Simulation summary

We ran HSE03 on manganese phosphorus trisulfide (C2/m) (-4.5% uniaxial strain along [100]) and found that its magnetic moment is 0.00 Bohr magnetons per atom.
We ran GGA-PBEsol on CdMnZnS3 (Imm2) (+1.5% biaxial strain in the (001) plane) and found that its magnetic moment is 0.00 Bohr magnetons per atom.
We ran GGA-PBEsol on Cr3Fe3GaBi (Pm) and found that its magnetic moment is 0.90 Bohr magnetons per atom.
We ran GGA-PBE on InMn<sub>3</sub>C (Pm-3m) and found that its magnetic moment is 1.20 Bohr magnetons per atom.
We ran LDA+U on sodium ferrate(V) (Pmn2<sub>1</sub>) (-0.8% biaxial strain in the (001) plane) and found that its magnetic moment is 0.38 Bohr magnetons per atom.
We ran LDA on NiPdPtFe (Pmmm) (-4.5% biaxial strain in the (010) plane) and found that its magnetic moment is 1.09 Bohr magnetons per atom.
Experimentally, Pt3Mn (Pm-3m) has a saturation moment per atom of 1.01 μB (Cu3Au type, 0 K, ordered state). We ran LDA on L12 Pt<sub>3</sub>Mn (Pm-3m) and found that its magnetic moment is 1.02 Bohr magnetons per atom.
When Bi2FeAlO6 (R3) (ε_biax = -1% in the (0001) plane) is calculated with PBE+U (remark: not the ground state), the magnetic moment is 0.50 Bohr magnetons per atom.
When Sr2FeBiO6 (Fm-3m) is calculated with LDA (remark: not the ground state), the magnetic moment is 0.29 Bohr magnetons per atom.
When Fe<sub>6</sub>LiGe<sub>3</sub>Si (R3m) (-3.6% uniaxial strain along [0001]) is calculated with revTPSS, the magnetic moment is 1.00 Bohr magnetons per atom.
We ran r²SCAN on Bi2RuCoO6 (P4/mmm) and found that its magnetic moment is 0.45 Bohr magnetons per atom.
We ran GGA-PBE on NiCo<sub>2</sub>Fe<sub>3</sub> (P4/mmm) (-0.5% biaxial strain in the (100) plane) and found that its magnetic moment is 2.08 Bohr magnetons per atom.
We ran GGA-PBEsol on CoNiSr<sub>2</sub>O<sub>6</sub> (P4/mmm) (-3.6% biaxial strain in the (100) plane, other dimensions held) and found that its magnetic moment is 0.33 Bohr magnetons per atom.
We ran LDA on La2AuCoSb4 (P-4m2) (+0.75% biaxial strain in the (001) plane) and found that its magnetic moment is 0.19 Bohr magnetons per atom.
When ordered Co<sub>2</sub>Ge<sub>0.5</sub>Si<sub>0.5</sub> (Pmn2<sub>1</sub>) is calculated with LAK, the magnetic moment is 0.57 Bohr magnetons per atom.
We ran PBE+U on Cs3MgFe2F9 (P63/mmc) and found that its magnetic moment is 0.00 Bohr magnetons per atom.
When MnTaB<sub>4</sub> (Pmmm) is calculated with LDA, the magnetic moment is 0.00 Bohr magnetons per atom.
We ran r²SCAN on CoMgO<sub>2</sub> (P4/mmm) and found that its magnetic moment is 0.38 Bohr magnetons per atom.
We ran GGA-PBE on La2FeAlO6 (P4/mmm) (at 3 GPa) (remark: doubtful) and found that its magnetic moment is 0.23 Bohr magnetons per atom.
As measured, unstrained FeCr2O4 (spinel, Fd-3m) has a saturation moment per atom of 0.12 μB. We ran GGA-PBEsol on spinel iron chromite (-2% biaxial strain in the (001) plane) and found that its magnetic moment is 0.28 Bohr magnetons per atom.
We ran r²SCAN on PdFe<sub>3</sub>Li<sub>3</sub>O<sub>8</sub> (R-3m) (-0.8% biaxial strain in the (0001) plane) and found that its magnetic moment is 1.00 Bohr magnetons per atom.
When Ti<sub>2</sub>Ni<sub>2</sub>N<sub>3</sub>F<sub>3</sub> (R3) (+2% biaxial strain in the (0001) plane, other dimensions held) is calculated with GGA-PBE, the magnetic moment is 0.40 Bohr magnetons per atom.
We ran revPBE on a two-dimensional structure of vanadium ditelluride (on the lattice of WTe2) and found that its magnetic moment is 0.32 Bohr magnetons per atom.
We ran GGA-PBE on PrSbTe (P4/nmm) and found that its magnetic moment is 0.65 Bohr magnetons per atom.